Calculated properties

We ran r²SCAN on HSE06 geometries on Sn on Ga's site next to Zn on Ga's site in β-Ga2O3 [C2/m] (charge +1, spin 1/2, on the Ga site with 4 O at a mean 1.84 Å and the Ga site with 6 O at a mean 2.00 Å, about Cs symmetry, nucleus: Zn with 4 O at 1.87 to 2.02 Å, part of the defect, 2.02 Å from the atom with the most spin) (remark: the isotropic part lacks core polarization) and found that its a_iso(⁶⁷Zn) is -27.5 MHz and its ⁶⁷Zn anisotropic hyperfine constant b (A∥ = a + 2b) is 4.93 MHz.
When the fluorine-phosphorus pair (Fᵢ–P_N) in wurtzite gallium mononitride [P6₃mc] (q = -1, point group Cs) is calculated with RPBE at r²SCAN's lattice (remark: the structure may be metastable in r2SCAN), the ⟨d(F–Ga)⟩ over 2 Ga neighbors of the defect F is 1.979 Å.
When a heterobilayer of SnSSe over PtSe₂, stacked AbC AcB, with atomic planes S, Sn, Se from the bottom up in the upper layer (registry given bottom first, anions in caps, strained to a shared lattice constant a) is calculated with rev-vdW-DF2 with spin-orbit coupling (remark: not checked against measurements; rough, as the gap is nearly or fully closed), the energy of the top of the valence band measured from the vacuum level on the upper side, at 0.34 of the distance from Γ to K is -5.337 eV, the proportion of the valence-band-edge state localised in layer 1 from the bottom is 88 %, the proportion of the valence-band-edge state localised in layer 2 from the bottom is 12 %, the E_CBM(M) − E_vac (top side) is -5.336 eV, the projected weight of the lowest-energy conduction band state on layer 1 from the bottom is 3 % and the projected weight of the lowest-energy conduction band state on layer 2 from the bottom is 97 %.
When AlClI₂* → AlI₂* + Cl* on Al/Co-terminated CoAl(110) with 6.6 Cl/nm² preadsorbed (supercell area of 0.91 nm²) is calculated with optB88-vdW//rev-vdW-DF2 (remark: the same calculation in rev-vdW-DF2 missed its lab check on clean surfaces' barriers; the program warned about an electronic state; the layer rearranges into a higher form than its reference, and a lower one may exist; any barrier to entering the layer is left out; no saddle was found on the path), the apparent barrier along the proposed path, referenced to the gas-phase reactant is -0.38 eV.
We ran r²SCAN+rVV10 on HCl/m-WO₃(001) at a coverage of 1.8 HCl per nm², starting from the clean surface (1.08 nm² supercell) and found that its valence band maximum of the slab's upper half relative to vacuum is -7.75 eV and its E_CBM − E_vac for the slab's top half is -6.37 eV.
We ran harmonic transition-state theory on RPBE//rev-vdW-DF2 on the reaction NiCp(NO)* → Ni(NO)* + (Cp)* on Al-terminated Ni2Al3(10-11) (remark: a ligand is bound by another atom than usual; it probably has a faster way to split; no saddle, and the path may rise further) and found that its log10 of the reverse rate constant in s⁻¹ at 300 °C, per site at unit coverages is 7.5.
When the reaction of SiH₃Br with H₂ to form SiH₄ and HBr in the gas phase is calculated with ωB97X-D3(BJ), the length of the newly formed Si–H bond in the first product is 1.48 Å, the Mayer bond order between the newly bonded Si and H atoms in the first product is 0.96, the Hirshfeld charge of Si in the first product is 0.29 e, the d(H–Br) of the new bond in the second product is 1.42 Å and the Mayer bond index for the H-Br bond formed in the second product is 0.99.
We ran BEEF-vdW on rescaled rev-vdW-DF2 geometries on Zr in place of one Si atom 2.5 Å below the Ni/Si-terminated NiSi(111) surface (axes b < a < c) (remark: the same calculation in rev-vdW-DF2 missed its lab check on pure metals; a whole plane shifted sideways, so it may depend on the slab's size) and found that its substitution energy of Zr for Si relative to bulk Zr and bulk Si is 0.00 eV and its seg. energy (ref. like site at depth 4.9 Å, negative favors this site) is -0.52 eV.
When Ca on Ti's site in rutile TiO2 [P42/mnm] is calculated with DD-RSH-CAM, the transition level (0/2-) above Ev is 1.07 eV and the transition level (0/2-) below Ec is 3.05 eV.
We ran HSE06-D3(BJ)//r²SCAN+rVV10 on the etch step (*NH)2(*O)Si(OH) + H2O(g) → (*NH)2Si(OH)2 + *OH (H2O breaking the Si-O back bond) on a-Si₂N₂O (1.7 NH₂ nm⁻², 3.4 OH nm⁻², 3.4 NH nm⁻²) (Si center, neighbors before reaction O (1.62 Å), O (1.66 Å), N (1.70 Å) and N (1.73 Å), scission of the 1.66 Å bond, 1.18 nm² cell) (remark: not checked against measurements; its edge-sharing tetrahedra may be unusually reactive; one patch of a glass that a learned potential made; one site of one small amorphous model; the surface is metastable, as it has a lower form) and found that its ΔE (separated reactants → product) is -0.41 eV.
We ran r²SCAN with HSE06 band edges + a polaron self-interaction correction on Ba on Mg's site in MgZn7Se8 [F-43m] (an ordered alloy) (remark: may be too deep; the host's gap may be too narrow) and found that its donor level (+/0) above Ev is 0.44 eV and its donor ionization energy (+/0) is 2.05 eV.
When MoO₂F₂(g) + CH₃CH(CH₃)OH(g) → MoO₂(CH₃CH(CH₃)O)F(g) + HF(g) is calculated with ωB97X-D3(BJ), the reacting Mo-F bond length in reactant 1 is 1.84 Å, the Mayer bond order of the reacting Mo-F bond in the first reactant is 0.82, the Hirshfeld charge of Mo in the first reactant is 1.10 e, the H–O bond length (reacting bond, second reactant) is 0.96 Å and the H–O Mayer bond order in the second reactant (reacting bond) is 0.98.